Calculated properties

DFT (r2SCAN) predicts that Al₈Sr₃ (Immm, No. 71) has an average interband ε₂ between 800 and 2500 nm of 22. DFT (r2SCAN) predicts that AgPt₉V₂ (P4/mmm, No. 123) has a magnetization M of 0.0 μB/atom.